Simulation summary

Within HISS, Na₄KRbH₆ (space group C2/m) is found to have a theoretical Eg of 4.5 eV.
Within DD-RSH-CAM, ZnCd₂BeS₄ (space group R3m) is found to have a theoretical Eg of 3.1 eV.
Co₃Ru₃NbTa (space group P4mm) was studied in HSE06, where its theoretical Eg equals 0.0 eV.
Ga₂Co₃B₂ (space group Cmmm) (in the Co₃Al₂B₂ lattice) was studied in HSEsol, where its theoretical Eg equals 0.0 eV.
Within HISS, Ge₂Sn₄SiC (space group Amm2) (+1.6% [100] uniaxial strain) is found to have a theoretical Eg of 0.0 eV.
Within HSE06, AlMoTi₂ (space group Ama2) is found to have a theoretical Eg of 0.0 eV.
AgTaZr (space group P4/nmm) was studied in HSEsol, where its theoretical Eg equals 0.0 eV.
Within GW (G0W0@r2SCAN), CsPbBr3 (space group R-3c) (+3% biaxial strain in the (0001) plane, other dimensions held) is found to have a theoretical Eg of 3.5 eV.